compound  system  theory  remark  transition-state interatomic distance of the As–Ge bond made in the reaction [Å]  transition-state interatomic distance of the H–Ge bond made in the reaction [Å]  TS bond length of the As–H bond that is cleaved [Å]  lower limit of the transition-state imaginary frequency [cm⁻¹]
2×1 reconstruction of the clean Ge(001) surface  reaction AsH2C(CH3)3(g) → AsHC(CH3)3* + H* (dissociative adsorption) at the two atoms of one dimer (bare Ge and bare Ge), 2.56 nm² supercell  r²SCAN+rVV10  -  2.45  2.04  1.69  702
clean Si0.75Ge0.25(001)-(2×1) with ain-plane = a_Si (ε = −1.0%)  reaction AsH3(g) → AsH2* + H* (dissociative adsorption) at the two atoms of one dimer (bare Ge and bare Ge), 2.36 nm² supercell  r²SCAN+rVV10  one random arrangement of the alloy  2.47  2.01  1.70  861
otherwise H-covered Si(001) with a (2×1) reconstruction  reaction AsH2C(CH3)3(g) → AsHC(CH3)3* + H* (dissociative adsorption) at the two atoms of one dimer (bare Ge and bare Ge), 2.36 nm² supercell  r²SCAN+rVV10  -  2.44  2.15  1.65  682